Calculated properties

compound & system & method & remark & result \\
\hline
HCHO precursor or gas species adsorbed on hydroxylated anatase TiO$_2$(001), terminal OH site density 4.7/nm² & molecularly adsorbed at 0.78 per nm² & r²SCAN+rVV10 & the real surface's reconstruction is left out; at best metastable, as a reacted form is lower in r2SCAN+rVV10 & surface deformation energy 0.12 eV; adsorbate deformation energy 0.01 eV; interaction energy of the strained adsorbate and surface in the distortion/interaction analysis -0.72 eV; adsorption energy contribution from nonlocal vdW correlation -0.13 eV; ΔZPE_ads 0.08 eV; highest harmonic vibrational frequency of the adsorbate 3038 cm^-1 \\
SiMe4 adsorbed on Si0.5Ge0.5(100)-(2×1), with one Cl on each dimer atom & molecularly adsorbed at 0.82 per nm² & r²SCAN+rVV10 & one random arrangement of the alloy & surface deformation energy 0.00 eV; adsorbate deformation energy 0.00 eV; interaction energy of the strained adsorbate and surface in the distortion/interaction analysis -0.29 eV; adsorption energy contribution from nonlocal vdW correlation -0.21 eV \\
OH on clean β-Mo$_2$N(001) & molecularly adsorbed at 0.69 per nm² & r²SCAN+rVV10 & the surface is metastable, as it has a lower form & surface deformation energy 0.25 eV; adsorbate deformation energy 0.00 eV; interaction energy of the strained adsorbate and surface in the distortion/interaction analysis -4.22 eV; adsorption energy contribution from nonlocal vdW correlation -0.10 eV; ΔZPE_ads 0.12 eV; highest harmonic vibrational frequency of the adsorbate 3789 cm^-1 \\
atomic H adsorbed on hydroxylated monoclinic HfO2(-111), with 2.3 terminal OH, 2.3 bridging OH and 2.3 H2O per nm² & coverage 0.76 per nm² & r²SCAN+rVV10 & - & surface deformation energy 0.88 eV; interaction energy of the strained adsorbate and surface in the distortion/interaction analysis -1.48 eV; adsorption energy contribution from nonlocal vdW correlation -0.07 eV; ΔZPE_ads 0.28 eV; highest harmonic vibrational frequency of the adsorbate 3167 cm^-1 \\
Co(CO)$_3$(NO) on amorphous Al$_2$O$_3$ with 7.2 OH/nm² & molecularly adsorbed at 0.90 per nm² & r²SCAN+rVV10 & one small patch, and a learned potential made the glass; the surface is metastable, as it has a lower form & surface deformation energy 0.05 eV; adsorbate deformation energy 0.01 eV; interaction energy of the strained adsorbate and surface in the distortion/interaction analysis -0.74 eV; adsorption energy contribution from nonlocal vdW correlation -0.41 eV \\
Mo(CO)6 on clean NiSi(010) (Pnma setting, b the shortest axis) & adsorbed as the whole molecule, 0.89 per square nanometre & r²SCAN+rVV10 & the thin slab distorts; the surface is metastable, as it has a lower form; at best metastable, as a reacted form is lower in r2SCAN+rVV10; a bond of the surface opens & surface deformation energy 0.61 eV; adsorbate deformation energy 3.61 eV; interaction energy of the strained adsorbate and surface in the distortion/interaction analysis -6.01 eV; adsorption energy contribution from nonlocal vdW correlation -0.81 eV \\
CO2 adsorbed on Si(110), with one H on each top Si atom & coverage 0.80 per nm², intact & r²SCAN+rVV10 & - & surface deformation energy 0.00 eV; adsorbate deformation energy 0.00 eV; interaction energy of the strained adsorbate and surface in the distortion/interaction analysis -0.15 eV; adsorption energy contribution from nonlocal vdW correlation -0.09 eV; ΔZPE_ads 0.01 eV; highest harmonic vibrational frequency of the adsorbate 2404 cm^-1 \\
CF3 adsorbed on amorphous SiO2 with 4.1 OH per nm² & coverage 0.69 per nm², intact & r²SCAN+rVV10 & one small patch, and a learned potential made the glass; the surface is metastable, as it has a lower form; at best metastable, as a reacted form is lower in r2SCAN+rVV10 & surface deformation energy 0.00 eV; adsorbate deformation energy 0.00 eV; interaction energy of the strained adsorbate and surface in the distortion/interaction analysis -0.36 eV; adsorption energy contribution from nonlocal vdW correlation -0.23 eV; ΔZPE_ads 0.01 eV; highest harmonic vibrational frequency of the adsorbate 1217 cm^-1 \\
RuCp2 adsorbed on a free monolayer of MoS2, with one top S in 16 missing & molecularly adsorbed at 0.72 per nm² & r²SCAN+rVV10 & the gap nearly closes, so it's sensitive to the cell and method & surface deformation energy 0.00 eV; adsorbate deformation energy 0.01 eV; interaction energy of the strained adsorbate and surface in the distortion/interaction analysis -0.56 eV; adsorption energy contribution from nonlocal vdW correlation -0.45 eV \\
adsorption system of CO$_2$ on hydroxylated ZrO$_2$($\bar{1}$11) (monoclinic phase), 4.5 bridging OH nm^-2 & molecularly adsorbed at 0.75 per nm² & r²SCAN+rVV10 & a bond of the surface opens & surface deformation energy 1.25 eV; adsorbate deformation energy 2.29 eV; interaction energy of the strained adsorbate and surface in the distortion/interaction analysis -4.70 eV; adsorption energy contribution from nonlocal vdW correlation -0.23 eV; ΔZPE_ads 0.07 eV; highest harmonic vibrational frequency of the adsorbate 1670 cm^-1 \\
H$_2$ adsorbed on bare wurtzite-phase ZnO(10$\bar{1}$0) & molecularly adsorbed at 0.75 per nm² & r²SCAN+rVV10 & - & surface deformation energy 0.02 eV; adsorbate deformation energy 0.01 eV; interaction energy of the strained adsorbate and surface in the distortion/interaction analysis -0.24 eV; adsorption energy contribution from nonlocal vdW correlation -0.05 eV; ΔZPE_ads 0.10 eV; highest harmonic vibrational frequency of the adsorbate 4128 cm^-1 \\
NH3 adsorbed on bare TiC(100) & coverage 0.82 per nm², intact & r²SCAN+rVV10 & - & surface deformation energy 0.09 eV; adsorbate deformation energy 0.01 eV; interaction energy of the strained adsorbate and surface in the distortion/interaction analysis -1.06 eV; adsorption energy contribution from nonlocal vdW correlation -0.15 eV; ΔZPE_ads 0.10 eV; highest harmonic vibrational frequency of the adsorbate 3586 cm^-1 \\
Si$_2$H$_6$ on clean TiN(100) & molecularly adsorbed at 0.86 per nm² & r²SCAN+rVV10 & - & surface deformation energy 0.44 eV; adsorbate deformation energy 2.88 eV; interaction energy of the strained adsorbate and surface in the distortion/interaction analysis -4.43 eV; adsorption energy contribution from nonlocal vdW correlation -0.40 eV \\
H$_2$O$_2$ on clean RuAl(110) & molecularly adsorbed at 1.00 per nm² & r²SCAN+rVV10 & at best metastable, as a reacted form is lower in r2SCAN+rVV10 & surface deformation energy 0.05 eV; adsorbate deformation energy 0.02 eV; interaction energy of the strained adsorbate and surface in the distortion/interaction analysis -0.90 eV; adsorption energy contribution from nonlocal vdW correlation -0.17 eV; ΔZPE_ads 0.02 eV; highest harmonic vibrational frequency of the adsorbate 3704 cm^-1 \\
EtSH adsorbed on bare cubic TaN(100), distorted & coverage 0.65 per nm², intact & r²SCAN+rVV10 & the thin slab distorts; the surface is metastable, as it has a lower form & surface deformation energy 0.12 eV; adsorbate deformation energy 0.01 eV; interaction energy of the strained adsorbate and surface in the distortion/interaction analysis -1.29 eV; adsorption energy contribution from nonlocal vdW correlation -0.35 eV \\
1,2,4-triazole adsorbed on 4H-SiC(0001), with one OH on each top Si atom & molecularly adsorbed at 1.02 per nm² & r²SCAN+rVV10 & an idealized termination & surface deformation energy 0.29 eV; adsorbate deformation energy 0.03 eV; interaction energy of the strained adsorbate and surface in the distortion/interaction analysis -0.90 eV; adsorption energy contribution from nonlocal vdW correlation -0.21 eV \\
SiMe3(NHSiMe3) adsorbed on bare Mo(110) & molecularly adsorbed at 0.89 per nm² & r²SCAN+rVV10 & - & surface deformation energy 0.18 eV; adsorbate deformation energy 0.45 eV; interaction energy of the strained adsorbate and surface in the distortion/interaction analysis -1.70 eV; adsorption energy contribution from nonlocal vdW correlation -0.83 eV \\
PH$_3$ on clean β-Si$_3$N$_4$(0001) & molecularly adsorbed at 0.67 per nm² & r²SCAN+rVV10 & the surface is metastable, as it has a lower form; at best metastable, as a reacted form is lower in r2SCAN+rVV10 & surface deformation energy 0.34 eV; adsorbate deformation energy 0.23 eV; interaction energy of the strained adsorbate and surface in the distortion/interaction analysis -2.43 eV; adsorption energy contribution from nonlocal vdW correlation -0.19 eV; ΔZPE_ads 0.13 eV; highest harmonic vibrational frequency of the adsorbate 2558 cm^-1 \\
GeH$_4$ on freestanding 1L-WSe$_2$ & molecularly adsorbed at 0.66 per nm² & r²SCAN+rVV10 & - & surface deformation energy 0.00 eV; adsorbate deformation energy 0.00 eV; interaction energy of the strained adsorbate and surface in the distortion/interaction analysis -0.19 eV; adsorption energy contribution from nonlocal vdW correlation -0.14 eV; ΔZPE_ads 0.02 eV; highest harmonic vibrational frequency of the adsorbate 2164 cm^-1 \\
MoF6 adsorbed on bare Co(0001) & coverage 1.19 per nm², intact & r²SCAN+rVV10 & at best metastable, as a reacted form is lower in r2SCAN+rVV10 & surface deformation energy 0.11 eV; adsorbate deformation energy 1.12 eV; interaction energy of the strained adsorbate and surface in the distortion/interaction analysis -3.06 eV; adsorption energy contribution from nonlocal vdW correlation -0.37 eV \\
H$_2$O adsorbate on Ge(111) with a complete Ge–H termination layer & molecularly adsorbed at 0.80 per nm² & r²SCAN+rVV10 & - & surface deformation energy 0.02 eV; adsorbate deformation energy 0.00 eV; interaction energy of the strained adsorbate and surface in the distortion/interaction analysis -0.15 eV; adsorption energy contribution from nonlocal vdW correlation -0.08 eV; ΔZPE_ads 0.03 eV; highest harmonic vibrational frequency of the adsorbate 3884 cm^-1 \\
RuCp2 adsorbed on bare MgO(100) & molecularly adsorbed at 0.71 per nm² & r²SCAN+rVV10 & - & surface deformation energy 0.00 eV; adsorbate deformation energy 0.01 eV; interaction energy of the strained adsorbate and surface in the distortion/interaction analysis -0.59 eV; adsorption energy contribution from nonlocal vdW correlation -0.36 eV \\
SiMeCl3 adsorbed on Ru(0001), with a quarter layer of O in hcp hollows (2×2) & molecularly adsorbed at 0.99 per nm² & r²SCAN+rVV10 & at best metastable, as a reacted form is lower in r2SCAN+rVV10 & surface deformation energy 0.03 eV; adsorbate deformation energy 0.06 eV; interaction energy of the strained adsorbate and surface in the distortion/interaction analysis -0.96 eV; adsorption energy contribution from nonlocal vdW correlation -0.49 eV \\
hexafluorobutadiene adsorbed on hydroxylated bixbyite Y2O3(111), with 3.1 bridging OH per nm² & coverage 0.52 per nm², intact & r²SCAN+rVV10 & at best metastable, as a reacted form is lower in r2SCAN+rVV10 & surface deformation energy 1.26 eV; adsorbate deformation energy 3.47 eV; interaction energy of the strained adsorbate and surface in the distortion/interaction analysis -6.93 eV; adsorption energy contribution from nonlocal vdW correlation -0.46 eV \\
atomic oxygen adsorbate on unpassivated ZrN(100) & θ = 0.73 nm⁻² & r²SCAN+rVV10 & the program warned about an electronic state; a bond of the surface opens & surface deformation energy 1.38 eV; interaction energy of the strained adsorbate and surface in the distortion/interaction analysis -7.92 eV; adsorption energy contribution from nonlocal vdW correlation 0.01 eV; ΔZPE_ads 0.07 eV; highest harmonic vibrational frequency of the adsorbate 851 cm^-1 \\
NH$_2$ on the bare rhodium (111) surface & molecularly adsorbed at 1.01 per nm² & r²SCAN+rVV10 & - & surface deformation energy 0.15 eV; adsorbate deformation energy 0.03 eV; interaction energy of the strained adsorbate and surface in the distortion/interaction analysis -3.21 eV; adsorption energy contribution from nonlocal vdW correlation -0.18 eV; ΔZPE_ads 0.20 eV; highest harmonic vibrational frequency of the adsorbate 3517 cm^-1 \\
SiMe3F adsorbed on bare NiAl(110) & coverage 1.08 per nm², intact & r²SCAN+rVV10 & - & surface deformation energy 0.04 eV; adsorbate deformation energy 0.07 eV; interaction energy of the strained adsorbate and surface in the distortion/interaction analysis -0.59 eV; adsorption energy contribution from nonlocal vdW correlation -0.31 eV \\